Computed values

Formula  Symmetry  Functional  Remark  Result  measured
(100)-oriented O₂Po surface  Fm3̄m, cubic  r2SCAN meta-GGA  perhaps lowered by a distortion  surface energy per unit area 0.67 J/m²  -
cubic BAs  F-43m  r2SCAN meta-GGA  -  shear modulus μ 137 GPa; tensile modulus 310 GPa  shear modulus = 128 GPa (cubic), Young's modulus = 388 GPa (cubic, single crystal)